Computed values

crystal & space group & case & functional & remark & lowest stable charge [e] \\
\hline
3R-MoS2 & R3m, No. 160 & point defect Zn_{Mo} & hybrid DFT (HSE06) & a charge may not be stable & -3 \\